DFT results

Calculations on the reaction [C4H11N]* + MoCl5 → [C4H11N]·MoCl5 at a full inhibitor layer of butylamine (bound by BuNH2 → C4H11N*; 1.7 per nm²) on NH2/NH-terminated amorphous Si3N4 (4.3 NH2/nm², 4.3 NH/nm²) (slab cell with a surface area of 1.16 nm²) with optB88-vdW//r2SCAN+rVV10 (remark: not checked against measurements; an unconfirmed saddle; its edge-sharing tetrahedra may be unusually reactive; one patch of a glass that a learned potential made; the slab has a lower form) yield an E_TS relative to the separated reactants of -1.11 eV and an activation barrier from the adsorbed state of 1.21 eV.

With rev-vdW-DF2//r2SCAN+rVV10, we obtain for the reaction O-H* + MoOCl4 → O-MoOCl3* + HCl at a full inhibitor layer of bis(dimethylamino)dimethylsilane (bound by SiMe2(NMe2)2 + H* → SiC4H12N* + C2H7N; 2.1 per nm²) on a-SiO2 slab with 4.1 surface OH per nm² (slab cell with a surface area of 1.45 nm²) (remark: not checked against measurements; one patch of a glass that a learned potential made; the slab has a lower form) an E_TS relative to the separated reactants of 0.56 eV, an inhibitor-induced shift in transition-state energy (inhibited minus uninhibited surface, each at its best site) of 0.84 eV, a reaction energy before product desorption, relative to the separated reactants of 0.41 eV and an overall reaction energy, separated reactants to separated products of 0.21 eV.

Calculations on the reaction Hf(OtBu)4 → C16H35HfO4* + H* (by C-H scission; Hf(OtBu)4 = tetrakis(tert-butoxo)hafnium) at a full inhibitor layer of butanal (bound by butanal → C4H7O* + ½ H2; 4.0 per nm²) on pristine W(110) (slab cell with a surface area of 1.48 nm²) with rev-vdW-DF2//r2SCAN+rVV10 (remark: not checked against measurements) yield an E_TS relative to the separated reactants of 2.09 eV, an activation barrier from the adsorbed state of 2.69 eV, an inhibitor-induced shift in transition-state energy (inhibited minus uninhibited surface, each at its best site) of 4.31 eV and a reaction energy before product desorption, relative to the separated reactants of 1.35 eV.

With r2SCAN+rVV10, we obtain for the reaction [C5H14NSi]* + Hf(OiPr)4 → OiPr* + [C5H14NSi]Hf(OiPr)3* (Hf(OiPr)4 = tetraisopropoxohafnium) at a full inhibitor layer of (dimethylamino)trimethylsilane (bound by SiMe3(NMe2) → SiC5H14N* + ½ H2; 1.9 per nm²) on pristine Ru(0001) (slab cell with a surface area of 1.57 nm²) (remark: not checked against measurements; an unconfirmed saddle) an E_TS relative to the separated reactants of 1.28 eV and an activation barrier from the adsorbed state of 1.71 eV.